## a free-standing (111) film of 6 cation layers cut from monoclinic (P21/c) Hf0.5Zr0.5O2, Hf and Zr in alternate planes, bare, doped with 2 Gd for Hf and 1 O vacancy per 49 Å² cell, dopants in the outermost cation layer
LDA on r2SCAN+rVV10 geometries results
remark: the same calculation in r2SCAN+rVV10 missed its lab check
segregation energy from the film's middle (negative if favorable): -1.026 eV per Gd